Simulation summary

At the HSE06 on r2SCAN geometries level, an In atom (bonded to 6 O; 3.63 Å from the defect) at interstitial H (charge -1; as H on metal; nearest metals In at 1.9 Å, In at 2.2 Å, In at 2.5 Å, In at 2.6 Å and Zn at 3.2 Å) in amorphous In-Ga-Zn-O (In:Ga:Zn = 4:1:1) (remark: such values missed their lab check, which had only other elements; a learned potential made the glass; usually not the lowest form at this charge; includes a lasting rearrangement of the glass) shows a ¹¹⁵In nuclear quadrupole coupling constant (C_Q) of 206 MHz.

At the HSE06 on r2SCAN geometries level, a Zn atom (bonded to 3 O and 1 H; to 4 O without the defect; 1.75 Å from the defect) at interstitial H (charge -1; as H on metal; nearest metals Zn at 1.7 Å, Zn at 1.8 Å, Zn at 2.9 Å, In at 3.0 Å and Ga at 3.6 Å) in low-density amorphous structure of InGaZnO4 at 5.24 grams per cubic centimetre (remark: such values missed their lab check; a learned potential made the glass; usually not the lowest form at this charge; includes a lasting rearrangement of the glass) shows a ⁶⁷Zn NQCC (C_Q) of 21.4 MHz.

At the RPBE on r2SCAN+rVV10 geometries level, one tantalum atom on a suspended hexagonal BN single layer with one nitrogen monovacancy (remark: not checked against measurements; a trap on the path costs more to leave; from below, a trap on the path costs more to leave; leaving the opening costs more) shows a penetration barrier from above, relative to the landing site of 2.09 eV and a bottom-to-top penetration barrier (Eb) from the as-landed adsorbed state of 2.10 eV.

At the optB88-vdW//rev-vdW-DF2 level, Ru(dmpd)2 adsorbed on Ru(10-11) (dmpd: 2,4-dimethylpentadienyl) (remark: the same calculation in rev-vdW-DF2 missed its lab check on binding energies) shows a ΔG of adsorption at 200 °C and a pressure of 10 Pa, harmonic adsorbate model of 0.00 eV, a ΔG of adsorption at 300 °C and a pressure of 10 Pa, harmonic adsorbate model of 0.28 eV and a ΔG of adsorption at 400 °C and a pressure of 10 Pa, harmonic adsorbate model of 0.55 eV.

According to CCSD(T)//ωB97X-D3(BJ), the gas-phase dissociative ionization e⁻ + nBuSH → nBu⁺ (rearranged) + SH + 2 e⁻ (parent molecule: 1-butanethiol) (remark: not checked against measurements) has a 0 K thermochemical limit for the reaction of 10.26 eV.

According to PBEsol + Boltzmann transport with a constant relaxation time, B1 lutetium monotelluride (geometry optimized at the r²SCAN level) (remark: the same calculation in r2SCAN missed its lab check on Hall coefficients for a constant mean free path; without dispersion, so weakly bound layers or chains may lie too far apart; the lattice has imaginary phonons at 295 K in one or more functionals) has a low-field Hall coefficient R0 at T = 295 K of -2.27 ×10⁻¹⁰ m³/C.

At the RPBE level, the bcc molybdenum (110) junction containing 12.5 silicon atoms per square nanometre at the interface (stacking from bottom to top, close-packed rows parallel) (remark: the same calculation in r2SCAN missed its lab check; an idealized interface; the parted faces rebuild; a lower structure may exist) shows a work of separation at the weakest cut of 3.04 J/m².

According to r2SCAN meta-GGA, a Si dangling bond (three Si back bonds) near the interface of HfO2/SiO2/Si(001) (0.6 Å into the Si from interface 4, the lower (001) face of Si against SiO2, total charge 0, reaction: Si• + NH3 → Si-NH2 + H) (remark: one path at one site in one model; the released atom ends up bonded, not free; the bonds that change differ from those named; not checked against measurements) has an energy change from the isolated neutral dangling bond and gaseous NH3 to the initial state of -0.16 eV and a ΔETS vs. DB⁰ + NH3(g) of 1.18 eV.

At the HSE06 (partly with r2SCAN force constants) + T-matrix and Boltzmann transport level, a substitutional Zr dopant in diamond-cubic germanium (space group Fd-3m) (neutral, Zr relaxed off-center, defect concentration 1 × 10²⁰ cm⁻³) (remark: the same calculation in r2SCAN missed its lab check; from a small supercell, whose images affect the defect strongly) shows a mean defect scattering rate of 0.5 THz phonons of 0.13 ns⁻¹, a mean defect scattering rate of 1 THz phonons of 2.8 ns⁻¹, a mean defect scattering rate of 1.5 THz phonons of 35 ns⁻¹, a mean defect scattering rate of 2 THz phonons of 140 ns⁻¹, a mean defect scattering rate of 3 THz phonons of 75 ns⁻¹ and a mean defect scattering rate of 4 THz phonons of 53 ns⁻¹.

According to rev-vdW-DF2, the dissociation of adsorbed Ru(CH3)Cl3 into adsorbed RuCl3 and CH3 on the Al-terminated RuAl(100) surface (remark: further bonds break past the saddle) has a TS Ru···C distance (bond cleavage) of 2.82 Å, a ν‡ (magnitude of the imaginary frequency, fixed slab) of 47 cm^-1, a net adsorbate charge at the transition state from Bader analysis of -3.00 e and a ZPE difference between transition state and initial state of -0.05 eV.

According to r2SCAN+rVV10, Nd-doped layered hexagonal AlN (25% of cation sites, layers held flat) (zero external stress, random alloy modelled by one Al36Nd12N48 SQS) has a V per cation of 24.22 Å3 and an axial ratio of 1.303.

At the HSE06 (relaxed in HSE06) level, F_O in amorphous In-Ga-Zn-O (In:Ga:Zn = 1:1:2) (O site with initial bond lengths O–Zn = 1.93, 2.01, 2.11 Å and O–In = 2.08 Å) (remark: a learned potential made the glass; not checked against measurements; one site in one model) shows an Ec − ε(1+/1-) of -0.26 eV.

According to r2SCAN on HSE06 geometries, a missing Si atom paired with P at the Si position in zinc-blende SiGe (space group F-43m) (an ordered alloy, charge 0, spin 1/2, about C1 symmetry, nucleus: Ge with 3 Si at 2.42 to 2.50 Å, 3.64 Å from the atom with the most spin) (remark: the ground state is unsure; the isotropic part lacks core polarization) has an isotropic ⁷³Ge hyperfine constant of -32.9 MHz and an anisotropic ⁷³Ge hyperfine coupling constant b (A∥ = a + 2b) of -2.51 MHz.

According to PBE0-D3(BJ)/SMD//B3LYP-D4, the aqueous cleavage of the Si-N bond of Si(NH2)-NH at a corner of the cage Si4(NH)6, whose other corners bear H (a cluster model of silicon nitride) by water (direct reaction in pure water with no adduct, 3 more waters included explicitly, alternative to the lowest route found) (remark: this method missed its lab check; ωB97M-V's Si-N barriers are far below those from measured etch rates) has a maximum Gibbs energy rise from the reactants or any minimum to a later transition state at 25 °C of 83.0 kJ mol⁻¹.

At the optB88-vdW//rev-vdW-DF2 level, an adlayer of atomic I on Si-terminated HfSi(210) (axes b < c < a) (1.07 nm² cell) (remark: not checked against measurements) shows an average formation energy per adsorbate at a coverage of 6.5 nm⁻², relative to gas-phase I2 of -1.66 eV and an average formation energy per adsorbate at a coverage of 7.5 nm⁻², relative to gas-phase I2 of -1.43 eV.

At the DFT-LDA level, Hf0.5Zr0.5O2 (polar orthorhombic Pca2₁) doped with Gd on 6.25% of the cation sublattice and charge-balanced by vacancies on 1.56% of O sites (lattice-matched to the polar phase's (111) plane under -1% biaxial strain, own minimum-energy orientation, cation disorder from a single Hf15Zr15Gd2O63 SQS) (remark: not checked against measurements) shows a smallest pseudocubic lattice constant of 5.000 Å, an intermediate pseudocubic lattice parameter of 5.038 Å and a longest edge of the pseudocubic cell of 5.184 Å.